First-principles data

Within HSE06 on r2SCAN geometries, an O atom (bonded to 1 Ga and 2 Zn at 1.85 to 1.94 Å) in amorphous Ga-Zn oxide (Ga:Zn = 1:2) (defect-free, quenched sample 5) (remark: such values missed their lab check; a learned potential made the glass) is found to have a nuclear quadrupole coupling constant C_Q of ¹⁷O of 4.24 MHz.
Within HSE06 on r2SCAN geometries, an O atom (bonded to 3 Ga; 3.06 Å from the defect) at interstitial H (charge +1; as a hydroxyl; nearest metals Ga at 2.3 Å, Ga at 2.5 Å, In at 2.8 Å, Ga at 2.8 Å and In at 3.3 Å) in amorphous ternary oxide containing indium and gallium in a mole ratio of 1 to 5 (remark: such values missed their lab check; a learned potential made the glass; includes a lasting rearrangement of the glass) is found to have a nuclear quadrupole coupling constant C_Q of ¹⁷O of 4.90 MHz.
Within DFT-r2SCAN, an O atom (bonded to 2 In, 1 Ga and 1 Zn; 3.62 Å from the defect) at interstitial H (charge -1; as a hydroxyl; nearest metals Ga at 2.4 Å, Zn at 2.6 Å, In at 2.8 Å, Ga at 3.0 Å and Ga at 3.1 Å) in amorphous indium gallium zinc oxide with an atomic ratio of In:Ga:Zn = 2:3:1 (remark: such values missed their lab check; a learned potential made the glass; metals trap two of the electrons, and in HSE06 such forms are almost never as stable as charge +1; includes a lasting rearrangement of the glass) is found to have a nuclear quadrupole coupling constant C_Q of ¹⁷O of 3.48 MHz and an electric field gradient asymmetry parameter of 0.82.
An O atom (bonded to 2 In and 2 Zn; 2.81 Å from the defect) at an O vacancy holding one H (charge +1; as H on metal; the missing O was bonded to 2 In and 2 Zn; nearest metals Zn at 2.0 Å, In at 2.1 Å, Zn at 2.1 Å, In at 2.5 Å and Zn at 2.9 Å) in amorphous In-Zn oxide (In:Zn = 1:2) was studied in LAK on r2SCAN geometries (remark: such values missed their lab check; a learned potential made the glass), where its nuclear quadrupole coupling constant C_Q of ¹⁷O equals -2.38 MHz.
An O atom (bonded to 3 In and 1 Zn; 3.00 Å from the defect) at an O vacancy (charge +2; the missing O was bonded to 2 In and 2 Zn; nearest metals Zn at 2.1 Å, Zn at 2.5 Å, In at 2.5 Å, Zn at 2.9 Å and In at 2.9 Å) in amorphous ternary oxide containing indium and zinc in a mole ratio of 1 to 3 was studied in LAK on r2SCAN geometries (remark: such values missed their lab check; a learned potential made the glass; includes a lasting rearrangement of the glass), where its nuclear quadrupole coupling constant C_Q of ¹⁷O equals 2.46 MHz.
Within LAK on r2SCAN geometries, an O atom (bonded to 3 Ga; 2.92 Å from the defect) at an O vacancy (charge +2; the missing O was bonded to 3 Ga; nearest metals Ga at 1.4 Å, Ga at 2.0 Å, Ga at 2.3 Å, Ga at 2.7 Å and Ga at 3.3 Å) in amorphous Ga2O3 (remark: such values missed their lab check; a learned potential made the glass) is found to have a nuclear quadrupole coupling constant C_Q of ¹⁷O of 4.85 MHz.
An O atom (bonded to 1 In and 2 Ga; 3.38 Å from the defect) at an O vacancy holding one H (charge +1; as H on metal; the missing O was bonded to 3 In and 1 Zn; nearest metals In at 2.0 Å, In at 2.1 Å, Zn at 2.5 Å, In at 2.6 Å and Zn at 3.2 Å) in amorphous indium gallium zinc oxide with an atomic ratio of In:Ga:Zn = 2:1:3 was studied in LAK on r2SCAN geometries (remark: such values missed their lab check; a learned potential made the glass), where its nuclear quadrupole coupling constant C_Q of ¹⁷O equals 4.45 MHz.
Within HSE06 on r2SCAN geometries, an O atom (bonded to 1 In, 1 Ga and 2 Zn; 3.74 Å from the defect) at an O vacancy (charge 0; the missing O was bonded to 1 In and 2 Zn; nearest metals Zn at 1.6 Å, In at 1.6 Å, Zn at 1.9 Å, Ga at 3.4 Å and Ga at 3.6 Å) in amorphous indium gallium zinc oxide with an atomic ratio of In:Ga:Zn = 1:2:1 (remark: such values missed their lab check; a learned potential made the glass) is found to have a nuclear quadrupole coupling constant C_Q of ¹⁷O of 1.08 MHz.